Calculated properties

Calculations on Ag₆BiSb in Pmm2, no. 25 with HSE06 yield a volume of 20.2 Å3/atom.